Task: estimate the B2GP-PLYP-D3(BJ)//ωB97X-D3(BJ) result for the gas-phase dissociation GaF3(NCMe) → GaF3 + MeCN (NCMe: acetonitrile) (remark: not checked against measurements).
Answer: bond dissociation energy at 0 K 1.21 eV

Q: What does PBE0-D3(BJ) give for the gas-phase reaction BH2N(CH3)2 → BN(CH3)2 + H2?
A: The magnitude of the transition state's imaginary frequency is 814 cm-1, the shortest B-H distance in the transition state (breaking bond) is 1.308 Å, the longest B-H distance in the transition state (breaking bond) is 1.672 Å and the H-H distance in the transition state (forming bond) is 0.926 Å.

Q: What does a collision-limit estimate on PBE0-D3(BJ) give for the gas-phase reaction NiCl → Ni + Cl (remark: not checked against measurements; a ground state's spin is unsure)?
A: The log10 of an upper bound on the high-pressure rate constant in s⁻¹ (200 °C) is -25.2, the log10 of an upper bound on the high-pressure rate constant in s⁻¹ (300 °C) is -18.2 and the log10 of an upper bound on the high-pressure rate constant in s⁻¹ (400 °C) is -13.2.

Q: What does r2SCAN meta-GGA give for a free-standing 2.92 nm thick (110) film of W (Im-3m) (13 atomic layers, 300 K, current along [001]) (remark: not checked against measurements)?
A: The ballistic conductance per width is 36.7 G₀/nm, the ballistic conductance per cross-sectional area is 0.975 ×10¹⁵ S/m², the ratio to the bulk's ballistic conductance per area is 1.11 and the ratio to the bulk's conductivity (at the same constant relaxation time) is 0.985.

Task: estimate the transition-state theory on HSE06-D3(BJ)//r2SCAN+rVV10 with a ωB97M-V cluster correction result for the reaction O-MoCl4* + N2H4 → O-MoCl3(NHNH2)* + HCl (co-reactant's ligand exchange; following O-H* + MoCl5 → O-MoCl4* + HCl; the grafted Mo is bonded to one O of the surface) on α-cristobalite SiO2(101) surface with a single-silanol density of 4.9 nm⁻² (1.63 nm² cell) (remark: r2SCAN+rVV10 missed its lab check on barriers; a lower path may exist).
Answer: log10 of the rate of crossing the barrier in s⁻¹ (from the gas at 1 Torr, per free site, 400 °C) 0.5, log10 of the rate constant of crossing the barrier in s⁻¹ (from the adsorbed state, 100 °C) -7.4, log10 of the rate constant of crossing the barrier in s⁻¹ (from the adsorbed state, 200 °C) -3.2, log10 of the rate constant of crossing the barrier in s⁻¹ (from the adsorbed state, 300 °C) -0.5 and log10 of the rate constant of crossing the barrier in s⁻¹ (from the adsorbed state, 400 °C) 1.4

Q: What does HSE06 on r2SCAN geometries give for a Zn atom (neighbours O at 1.93, 1.95, 1.96 and 1.99 Å; nearest metal Zn at 2.99 Å; 4.02 Å from the defect) at interstitial H (charge 0; as H on metal; nearest metals Zn at 1.8 Å, Ga at 2.6 Å, Zn at 2.8 Å, In at 2.8 Å and In at 3.1 Å) in amorphous 4:2:3 indium-gallium-zinc oxide (remark: a learned potential made the glass; the structure isn't a minimum in HSE06; this form is never the stable one in HSE06)?
A: The net s spin on the atom (in its PAW sphere) is 0.000 electrons, the net p spin on the atom (in its PAW sphere) is 0.003 electrons and the net d spin on the atom (in its PAW sphere) is 0.004 electrons.

Task: estimate the r2SCAN+rVV10 result for one H2O molecule in amorphous Si40O40N18C10H14 cell representing SiOCN with 11 at.% H (at one cell's bottleneck, in a ring of 9 Si, 2 C, 2 N and 5 O atoms, centred 2.24 Å from the nearest atom of the undisturbed glass, closest contact O to H 2.26 Å) (remark: the glass is a bond-switching model; for the intact gas, which may also react with the glass).
Answer: length of the hop over the barrier 4.8 Å, largest net move of an atom of the glass in the hop over the barrier 1.9 Å, barrier of that single hop from its shallower side (at coarser settings) 0.22 eV and barrier of that single hop from its deeper side (at coarser settings) 0.64 eV

Q: What does PBEsol + Landauer transport give for the (20-23)[1-210] STGB in hcp Ru (remark: the same calculation in r2SCAN missed its lab check)?
A: The specific resistance is 0.494 fΩ m², the mean electron reflection probability is 45.6 % and the Landauer conductance per area is 0.9229 ×10¹⁵ S/m².